DFT results

formula  case  method  remark  zinc 2p3/2 ionisation energy referred to the adsorbate-free surface's vacuum level after calibration against a single measured line [eV]
a-InGaZnO₄ with OH coverage of 6.9 nm⁻²  surface Zn atom (bonded to 3 O, and to I of the adsorbate; 0.8 Å below the adsorbate-free surface's top heavy atom) beside reacted SiH2I2 (split into SiH2 (on O), I (on Zn) and I (on In)), θ = 0.86 nm⁻²  PBEsol ΔSCF on r2SCAN+rVV10 geometries  its lab check passed, but had no case like this; one small patch, and a learned potential made the glass; the surface is metastable, as it has a lower form; its calibration, in a metal, may not carry over; other products may be lower  1026.26
clean (101̄0) surface of wurtzite ZnO  surface Zn atom (bonded to 3 O, and to Cl of the adsorbate; 0.1 Å above the adsorbate-free surface's top heavy atom; one of 4 alike) beside the adsorbed product of the step HfCl3* → HfCl2* + Cl* (earlier: HfCl4 dissociates at its bond to Cl), θ = 0.75 nm⁻²  r2SCAN ΔSCF on r2SCAN+rVV10 geometries  its lab check passed, but had no case like this; its calibration, in a metal, may not carry over; the product may have lower forms  1026.77